{"compound": "bare Cu(111) slab", "system": "reaction C4H7O2* + H2O → nPrCOOH + OH* at a full inhibitor layer of butanoic acid (bound by nPrCOOH → C4H7O2* + ½ H2; 6.1 per nm²), 1.48 nm² surface unit cell, gas-phase pressure of 10 Pa", "method": "transition-state theory on rev-vdW-DF2//r²SCAN+rVV10", "remark": "r2SCAN+rVV10 missed its lab check on layers' densities and losses; a higher saddle may lie on the way; a lower path may exist; includes a rearrangement of the surface; may be too slow, as its settled product isn't used", "log10 of the net rate per site in s⁻¹ at 150 °C, for this reaction in the absence of competing ones": -4.6, "log10 of the net rate per site in s⁻¹ at 250 °C, for this reaction in the absence of competing ones": -3.5, "log10 of the net rate per site in s⁻¹ at 350 °C, for this reaction in the absence of competing ones": -2.8, "log10 of the net rate per site in s⁻¹ at 450 °C, for this reaction in the absence of competing ones": -2.3}
{"compound": "bare W(110) slab", "system": "reaction Zr(NMe2)4 → Zr(NMe2)3* + NMe2* (Zr(NMe2)4 = tetrakis(dimethylamido)zirconium) at a full inhibitor layer of butanethiol (bound by BuSH → C4H9S* + ½ H2; 6.1 per nm²), less one molecule per cell,, 1.48 nm² surface unit cell, gas-phase pressure of 10 Pa", "method": "transition-state theory on r²SCAN+rVV10", "remark": "not checked against measurements; a surface atom is drawn up, over an unknown barrier; from a constrained structure, not a true saddle; the final products' energy is unknown; the reference layer relaxed to a lower form; with estimated vibrations", "log10 of the net rate per site in s⁻¹ at 150 °C, for this reaction in the absence of competing ones": -63.7, "log10 of the net rate per site in s⁻¹ at 250 °C, for this reaction in the absence of competing ones": -52.8, "log10 of the net rate per site in s⁻¹ at 350 °C, for this reaction in the absence of competing ones": -45.3}